Ti5ZnSb2 [I4/mcm]; PET-OMAD-S (machine-learned potential) (remark: without LO-TO splitting); maximum zone-center phonon frequency (no LO-TO splitting): 330 cm⁻¹
AgBiOSe [P4/nmm]; PBEsol (remark: without LO-TO splitting); maximum zone-center phonon frequency (no LO-TO splitting): 397 cm⁻¹
Hf$_5$In$_3$ [P4/mmm]; PBEsol (remark: without LO-TO splitting); maximum zone-center phonon frequency (no LO-TO splitting): 159 cm⁻¹
AgCuF$_3$ [Pnma]; SevenNet-l3i5 (machine-learned potential) (remark: without LO-TO splitting); maximum zone-center phonon frequency (no LO-TO splitting): 326 cm⁻¹
O$_4$PdPtRb$_2$ [Amm2]; SevenNet-l3i5 (machine-learned potential) (remark: without LO-TO splitting); maximum zone-center phonon frequency (no LO-TO splitting): 614 cm⁻¹
Bi$_5$TeY$_6$ [C2/m]; PBEsol (remark: without LO-TO splitting); maximum zone-center phonon frequency (no LO-TO splitting): 166 cm⁻¹
CaGa$_2$Pt$_2$ [I4/mmm]; PET-OMat-S (machine-learned potential) (remark: without LO-TO splitting); maximum zone-center phonon frequency (no LO-TO splitting): 192 cm⁻¹
AuBr$_4$Tl [C2/m]; rVV10 (remark: without LO-TO splitting); maximum zone-center phonon frequency (no LO-TO splitting): 222 cm⁻¹
AuPd$_6$Zn$_2$ [Fmmm]; PBEsol (remark: without LO-TO splitting); maximum zone-center phonon frequency (no LO-TO splitting): 208 cm⁻¹
MgPd6Ga8 [R-3]; SevenNet-l3i5 (machine-learned potential) (remark: without LO-TO splitting); maximum zone-center phonon frequency (no LO-TO splitting): 264 cm⁻¹
MgMnZn6 [Amm2]; PBEsol (remark: without LO-TO splitting); maximum zone-center phonon frequency (no LO-TO splitting): 303 cm⁻¹
La$_4$N$_2$SSe$_2$ [C2/m]; PET-OMat-S (machine-learned potential) (remark: without LO-TO splitting); maximum zone-center phonon frequency (no LO-TO splitting): 550 cm⁻¹